First-principles data

## amorphous multicomponent oxide with In, Ga and Zn cations in a mole ratio of 2:3:1, 14 non-hydroxyl O atoms (those within 4 Å of the defect) at interstitial H (charge +1; as a hydroxyl; nearest metals Ga at 2.4 Å, Ga at 2.5 Å, Ga at 2.8 Å, Ga at 2.8 Å and In at 3.2 Å)
r²SCAN results
remark: not checked against measurements; a learned potential made the glass; without the cell's charged background, about 0.2 eV higher per unit of positive charge
mean O 1s binding energy shift in the initial-state approximation, relative to the same atoms without the defect: 0.14 eV

## low-density non-crystalline InGaZnO4 (mass density 4.75 g/cm³), 96 O atoms, defect-free, quenched sample 4
r²SCAN results
remark: not checked against measurements; a learned potential made the glass
mean initial-state O 1s BE shift of the 3 atoms with 3 In nearest neighbors (vs. the overall O mean): -0.25 eV
mean initial-state 1s binding energy of the 11 O atoms bound to 1 In and 2 Ga minus that of all O atoms: 0.09 eV
initial-state ⟨ΔEB⟩ for O 1s (20 sites coordinated by 1 In, 1 Ga and 1 Zn, relative to ⟨EB⟩ of all O sites): -0.08 eV
mean initial-state 1s binding energy of the 4 O atoms bound to 1 In and 2 Zn minus that of all O atoms: -0.19 eV